Computed values

1. rock-salt HgSe (Fm-3m): RPA@r²SCAN (remark: doubtful: it includes the strain energy of another functional's geometry) formation energy per atom -0.08 eV atom⁻¹; vs measured: HgSe (α, F-43m): formation enthalpy = -60 kJ/mol (298.15 K, third-law evaluation, gas flow vapour pressure)
2. monoclinic CuAgIn2S3Te (Cm, No. 8): vdW-DF (remark: doubtful: it includes the strain energy of another functional's geometry) formation energy per atom -0.45 eV atom⁻¹
3. orthorhombic Ta6MoW4Rh (Imm2, No. 44): r²SCAN+rVV10 (remark: doubtful: it includes the strain energy of another functional's geometry) formation energy per atom -0.20 eV atom⁻¹
4. tetragonal ordered Ba0.25Ca0.75MgBiH (I4mm, No. 107): DFT-PBEsol formation energy per atom -0.59 eV atom⁻¹
5. trigonal KAg3CdC6N6 (P312, No. 149): DFT-HSE06 formation energy per atom 0.21 eV atom⁻¹
6. tetragonal ordered FeCo2Al0.5Ga0.5 (P4/nmm, No. 129): SevenNet-l3i5 (machine-learned potential) formation energy per atom -0.34 eV atom⁻¹
7. orthorhombic LaAlC (Cmcm, No. 63): DFT-HSE06 (remark: doubtful: it includes the strain energy of another functional's geometry) formation energy per atom -0.30 eV atom⁻¹
8. tetragonal Sc5FePd4 (P4/mmm, No. 123): DFT-PBEsol formation energy per atom -0.75 eV atom⁻¹